Calculated properties

crystal  case  theory  remark  average initial-state binding-energy shift ΔEB of the Si 2p level from its mean in the interior of the amorphous Si3N4 [eV]  lowest initial-state Si 2p BE shift with respect to the average line position inside the a-Si3N4 [eV]  highest initial-state contribution to the silicon 2p binding-energy shift relative to the mean line inside the a-Si3N4 [eV]
Si3N4 on the polar faces of GaN  model's 47 Si atoms bonded to four N in the amorphous Si3N4 in a stack  PBEsol on HSE06 geometries  atoms' shifts narrowly missed their lab check; one small model of the interface; the frozen core made Si's shifts 12% too large in test molecules  -0.02  -0.97  0.99